At the r2SCAN meta-GGA level, Ti2MoGe6 [C222] shows a volume per atom of 15.5 Å3/atom.
According to HSE06 hybrid DFT, Sr3CaHf4O12 [P4/mmm, No. 123] has a volume per atom of 13.9 Å3/atom.